Simulation summary

amorphous Ga-Zn oxide (Ga:Zn = 2:1), O atom (bonded to 2 Ga and 1 Zn; 3.90 Å from the defect) at interstitial H (charge -1; as a hydroxyl; nearest metals Ga at 2.4 Å, Ga at 2.6 Å, Ga at 2.9 Å, Zn at 3.0 Å and Ga at 3.1 Å) by r2SCAN (remark: not checked against measurements; a learned potential made the glass; metals trap two of the electrons; without the cell's charged background, about 0.2 eV higher per unit of positive charge; with the core hole its sign may differ) => initial-state O 1s binding-energy shift (relative to its element's mean in the defect-free film) 0.53 eV, initial-state O 1s binding-energy shift (relative to the same atom without the defect) 0.34 eV
In-Ga-Zn oxide (amorphous, 3:1:1 metal atomic ratio), O atom (bonded to 2 In and 1 Ga; 2.66 Å from the defect) at interstitial H (charge -1; as H on metal; nearest metals In at 1.7 Å, Ga at 2.4 Å, Ga at 2.9 Å, In at 2.9 Å and In at 3.2 Å) by r2SCAN (remark: not checked against measurements; a learned potential made the glass; usually not the lowest form at this charge; without the cell's charged background, about 0.2 eV higher per unit of positive charge; with the core hole its sign may differ) => initial-state O 1s binding-energy shift (relative to its element's mean in the defect-free film) -0.28 eV, initial-state O 1s binding-energy shift (relative to the same atom without the defect) -0.05 eV